DFT results

Formula  Space group  Functional  Result
Ca$_{4}$N$_{4}$SeS  C2  DFT (r2SCAN)  calculated bandgap 0.00 eV
Ba$_{2}$AuCuAl$_{6}$  R$\bar{3}$m  DFT (r2SCAN)  average volume per atom 23.4 A^3/atom
BaSrS$_{2}$O$_{8}$  R$\bar{3}$  hybrid DFT (HSE06)  frequency of the lowest Γ-point optical mode (negative values denote imaginary frequencies) 58.81 cm^-1
Li$_{2}$TlGaSe$_{4}$  I$\bar{4}$  SOGGA  effective mass of electrons 0.21 m_e
Ta$_{3}$VC$_{4}$  Pm$\bar{3}$m  DFT (r2SCAN)  average volume per atom 10.7 A^3/atom
rhombohedral Sb$_{2}$Te$_{3}$  -  HSE06+D3(BJ)  calculated smallest direct gap 0.181 eV
CaAu$_{2}$Ge$_{2}$  I4/mmm  r2SCAN-L  calculated bandgap 0.00 eV
In2Al3PAs4  I-4m2  DFT (r2SCAN)  average volume per atom 24.4 A^3/atom